amorphous ternary oxide containing indium and gallium in a mole ratio of 1 to 1, O atom (bonded to 3 In and 1 Ga; 2.80 Å from the defect) at an O vacancy (charge 0; the missing O was bonded to 2 In and 2 Ga; nearest metals Ga at 1.3 Å, In at 1.9 Å, In at 2.2 Å, Ga at 2.6 Å and Ga at 3.6 Å)
functional: HSE06 on r2SCAN geometries
remark: such values missed their lab check; a learned potential made the glass; the sign means little, as η is near 1
C_Q (e²qQ/h) of ¹⁷O: 2.00 MHz